Calculated properties

Crystal, Case, Theory, Remark, log10(kf/s⁻¹) at 200 °C, log10(kf/s⁻¹) at 300 °C, log10(kf/s⁻¹) at 400 °C
reaction Rh(Cp)* → Rh* + (Cp)* on Rh(211), -, harmonic transition-state theory on r²SCAN+rVV10//rev-vdW-DF2, "the same calculation in rev-vdW-DF2 missed its lab check on barriers; an adsorbate's ring lies on the surface, and has nearly left its metal; the slab's lower magnetic state isn't used", 7.9, 8.7, 9.3
reaction Ru(C2H5)Cp(CO)2* → Ru(cyclo[CCHCHCHCH])(C2H5)(CO)2* + H* on Ru(10-15) precovered with 4.1 C2H5 per nm², 1.69 nm² cell, harmonic transition-state theory on rev-vdW-DF2, "this method missed its lab check on clean surfaces' barriers; the barrier may be far too high, as the path may not begin at the reactant's lowest pose; may be too fast, as any rise to the separated fragments isn't counted", 6.8, 7.8, 8.6